{"compound": "orthorhombic ordered Sn0.75Ge0.25Se", "space_group": "No. 36", "method": "TASK", "directionally averaged hole effective mass (harmonic mean) [mₑ]": 0.442}
{"compound": "triclinic SiAsS", "space_group": "No. 2", "system": "sheet, 4-layer-thick film", "method": "DFT-LDA", "remark": "doubtful: the cell may not be fully relaxed", "directionally averaged hole effective mass (harmonic mean) [mₑ]": 1.742}
{"compound": "hexagonal RbLiMoO4", "space_group": "No. 173", "method": "r²SCAN", "remark": "doubtful", "directionally averaged hole effective mass (harmonic mean) [mₑ]": 5.269}
{"compound": "monoclinic Mo4Se2STe5", "space_group": "No. 8", "method": "r2SCAN+rVV10", "directionally averaged hole effective mass (harmonic mean) [mₑ]": 1.384, "formation energy referenced to the Cm phases of Mo4S3Te5 and Mo4Se3Te5 [meV atom⁻¹]": 2.014}
{"compound": "triclinic BaV2F12", "space_group": "No. 1", "method": "rVV10", "remark": "doubtful", "directionally averaged hole effective mass (harmonic mean) [mₑ]": 7.151}
{"compound": "InGaS2", "space_group": "P63mc", "system": "sheet, 2 layers", "method": "PBEsol+D3(BJ)", "remark": "doubtful", "directionally averaged hole effective mass (harmonic mean) [mₑ]": 3.593}
{"compound": "Ag3ICl2Br6", "space_group": "C2/m", "method": "TASK", "directionally averaged hole effective mass (harmonic mean) [mₑ]": 1.170}
{"compound": "monoclinic ordered Cs2As0.5P2.5", "space_group": "No. 8", "method": "PBEsol+D3(BJ)", "directionally averaged hole effective mass (harmonic mean) [mₑ]": 0.597}
{"compound": "tetragonal NaGaSe2", "space_group": "No. 122", "method": "WC", "directionally averaged hole effective mass (harmonic mean) [mₑ]": 0.449}
{"compound": "monoclinic Ga4B2N4AsP", "space_group": "No. 8", "method": "MVS", "remark": "doubtful", "directionally averaged hole effective mass (harmonic mean) [mₑ]": 0.332}
{"compound": "monoclinic IrPTe", "space_group": "No. 14", "method": "vdW-DF-C09", "directionally averaged hole effective mass (harmonic mean) [mₑ]": 0.354}
{"compound": "tetragonal Sc2InN3", "space_group": "No. 139", "method": "GGA-PBEsol", "remark": "doubtful: two programs disagree under PBEsol", "directionally averaged hole effective mass (harmonic mean) [mₑ]": 0.475}
{"compound": "Tl2MnGeCl6", "space_group": "R-3", "method": "r²SCAN", "remark": "not the ground state", "directionally averaged hole effective mass (harmonic mean) [mₑ]": 0.477, "maximum local spin moment [Bohr magnetons]": 4.457}
{"compound": "orthorhombic LaYSc2O6", "space_group": "No. 31", "method": "HISS+SOC", "remark": "doubtful", "directionally averaged hole effective mass (harmonic mean) [mₑ]": 1.056}
{"compound": "orthorhombic ScSCl", "space_group": "No. 59", "system": "sheet, 2-layer-thick film", "method": "r2SCAN+D3(BJ)", "directionally averaged hole effective mass (harmonic mean) [mₑ]": 0.469}
{"compound": "Si2SeS", "space_group": "P1", "method": "rev-vdW-DF2", "directionally averaged hole effective mass (harmonic mean) [mₑ]": 0.909, "formation energy referenced to the Cmc21 phases of SiSe and SiS [meV atom⁻¹]": 1.370}
{"compound": "monoclinic ordered SrS0.8Se0.2", "space_group": "No. 12", "method": "GGA-PBEsol", "directionally averaged hole effective mass (harmonic mean) [mₑ]": 0.488, "G_Hill [GPa]": 33.37, "Hill Young's modulus EH [GPa]": 82.32, "Poisson's ratio (Hill)": 0.233, "polycrystalline longitudinal elastic wave velocity vl [km s⁻¹]": 4.935}
{"compound": "monoclinic Pb2Ta2O7", "space_group": "No. 12", "method": "r²SCAN", "directionally averaged hole effective mass (harmonic mean) [mₑ]": 0.750}
{"compound": "rhombohedral Cd3HgS2Se2", "space_group": "No. 160", "method": "N12", "directionally averaged hole effective mass (harmonic mean) [mₑ]": 0.143}
{"compound": "triclinic SnGeSe2Te2", "space_group": "No. 1", "method": "GGA-PBEsol", "remark": "doubtful", "directionally averaged hole effective mass (harmonic mean) [mₑ]": 0.454}
{"compound": "monoclinic Cu2ZnGa2Se2S3", "space_group": "No. 8", "method": "r²SCAN", "directionally averaged hole effective mass (harmonic mean) [mₑ]": 0.658, "optical transition energy (median) [eV]": 5.380, "formation energy referenced to the Cm phases of Cu2ZnGa2S5 and Cu2ZnGa2Se5 [meV atom⁻¹]": 7.294}
{"compound": "monoclinic ordered Mg0.5Hg0.5S", "space_group": "No. 8", "method": "r²SCAN", "remark": "doubtful", "directionally averaged hole effective mass (harmonic mean) [mₑ]": 1.160}
{"compound": "tetragonal Sr2ZnO2I2", "space_group": "No. 139", "system": "sheet, 1 ML", "method": "r2SCAN+D3(BJ)", "directionally averaged hole effective mass (harmonic mean) [mₑ]": 0.493}
{"compound": "rhombohedral MgHfO3", "space_group": "No. 148", "method": "WC", "remark": "doubtful", "directionally averaged hole effective mass (harmonic mean) [mₑ]": 2.074}